Calculated properties

Compound, Space group, Functional, Net magnetic moment [μB/atom]
LiSn₂Cl₅, P1, HSEsol, 0.00